{"formula": "ReTiS2Te2", "sg": "P-6m2, hexagonal", "xc": "PBE+D3(BJ)", "volume [Å3/atom]": 21.1}
{"formula": "MoW", "sg": "Cmmm, orthorhombic", "case": "(001)-plane biaxial strain: -1.2%", "xc": "LAK", "volume [Å3/atom]": 16.0}